Task: estimate the r2SCAN+rVV10 result for PtTiF6 (platinum titanium fluoride) [C2/m].
Answer: effective mass of holes at an angle of 10° to [101] 3.9 m_0, hole eff. mass (22° from c) 23 m_0 and b-axis hole mass mh,b 23 m_0

Task: estimate the r2SCAN result for B6Sb [R-3m].
Answer: hole eff. mass (ab plane) 0.41 m_0 and c-axis hole mass mh,c 1.9 m_0

Task: estimate the r2SCAN result for Sr2NbN3 (strontium niobium nitride) [C2/c].
Answer: effective mass of holes at an angle of 8° to [10−1] 0.30 m_0, b-axis hole mass mh,b 1.7 m_0 and effective mass of holes at an angle of 28° to [101] 2.1 m_0

Task: estimate the r2SCAN+rVV10 result for Pm2GeCl2 [R-3m].
Answer: hole eff. mass (ab plane) 0.69 m_0 and c-axis hole mass mh,c 12 m_0

Task: estimate the r2SCAN result for La3Al2RhO9 [P-3m1].
Answer: hole eff. mass (ab plane) 2.9 m_0 and c-axis hole mass mh,c 3.5 m_0

Q: What does r2SCAN give for KBeCrS3 [Cmcm]?
A: The effective hole mass parallel to a is 0.49 m_0, the c-axis hole mass mh,c is 6.9 m_0 and the b-axis hole mass mh,b is 13 m_0.

Task: estimate the r2SCAN+rVV10 result for C12H10Cl2N2Zn [P-1].
Answer: effective mass of holes at an angle of 22° to [1−1−1] 1.4 m_0 and effective mass of holes at an angle of 3° to [111] 3.2 m_0

Q: What does r2SCAN+rVV10 give for RbAgZnSe2 (rubidium silver zinc selenide) [Cmme]?
A: The effective hole mass parallel to a is 0.36 m_0, the b-axis hole mass mh,b is 1.1 m_0 and the c-axis hole mass mh,c is 2.2 m_0.

Q: What does r2SCAN give for RbMnAsO [Pmc21]?
A: The c-axis hole mass mh,c is 0.28 m_0, the effective hole mass parallel to a is 5.5 m_0 and the b-axis hole mass mh,b is 6.6 m_0.

Q: What does r2SCAN+U give for BaMn(PO4)F2 [P21/c]?
A: The mh* (14° from c*) is 2.0 m_0.

Task: estimate the r2SCAN result for Sr10(AsO4)6S [P-3].
Answer: hole eff. mass (ab plane) 19 m_0

Task: estimate the r2SCAN+rVV10 result for LiSbBr6 [C2/m].
Answer: effective mass of holes at 19° to the bc-plane normal 2.1 m_0, b-axis hole mass mh,b 5.8 m_0 and hole eff. mass (19° from c) 9.5 m_0